GeSi<sub>2</sub>N<sub>4</sub> (R-3m) by DFT (r2SCAN) => density 4.30 g/cm³, cohesive energy 5.41 eV/atom
RhVS<sub>3</sub> (P2<sub>1</sub>/c) by r²SCAN+rVV10 => volume 16.0 Å³ per atom
Li<sub>3</sub>Co<sub>3</sub>Ga<sub>4</sub> (P-3) by DFT (r2SCAN) (remark: the magnetic order is undecided) => net magnetic moment 0.52 μB per atom
ScFe (Fd-3m) by DFT (r2SCAN) => volume 17.4 Å³ per atom
Rb<sub>3</sub>K<sub>3</sub>P<sub>2</sub> (P3m1) by DFT (r2SCAN) => volume 37.5 Å³ per atom
GeV<sub>2</sub>O<sub>7</sub> (P-42<sub>1</sub>m) by r²SCAN+rVV10 => formation energy -2.25 eV per atom
KTlBr4 (P212121), (011) surface by r²SCAN+rVV10 => surface energy 0.19 J/m²
Mo<sub>3</sub>O<sub>5</sub> (C2/c) by hybrid DFT (HSE06) => formation energy -1.73 eV per atom
CuSi<sub>3</sub> (P-3m1) by DFT (r2SCAN) => density 3.45 g/cm³, energy above competing phases 104 meV/atom, cohesive energy 4.40 eV/atom, states at Fermi level 0.12 per eV per atom
Co<sub>2</sub>TiIn (Fm-3m) by DFT (r2SCAN) => calculated band gap 0.00 eV
Heusler Rh<sub>2</sub>MnGe by r²SCAN+rVV10 => density 10.15 g/cm³, energy above competing phases -20 meV/atom, cohesive energy 5.38 eV/atom, states at Fermi level 0.28 per eV per atom
TaGaC (Pma2) by DFT (r2SCAN) => volume 13.7 Å³ per atom
La<sub>2</sub>MgNiO<sub>5</sub> (C2/c) by r²SCAN+U => net magnetic moment 0.00 μB per atom
Ca3Lu2CrFe4C10 (Amm2), double counting: fixed, bands: r2scan, kelvin: 600 by r²SCAN+DMFT at 600 K with a fixed double counting, paramagnetic => paramagnet's gap by DMFT 0.0 eV, mass enhancement by DMFT 1.50, paramagnet's largest lasting local moment along one axis by DMFT 0.50 μB, largest instantaneous local moment along one axis by DMFT 1.96 μB
Co<sub>2</sub>Ni<sub>2</sub>PdAs (Cmcm) by DFT (r2SCAN) => shear modulus 54 GPa, Young's modulus 149 GPa
LaCoSi (P4/nmm) by DFT (r2SCAN) => net magnetic moment 0.00 μB per atom